Calculated properties

Task: estimate the HSE06 result for Be_Si–Ti_Si in 4H-silicon carbide (on the hexagonal site of Si and the quasi-cubic site of Si, net spin 2 μB at charge 0 and 1 μB at charge -1) (remark: the spin is unsure; the carrier changes its orbital on the way; such barriers missed their lab check, and real ones can be far lower).
Answer: Marcus barrier height for hole trapping at the defect with charge -1 0.00 eV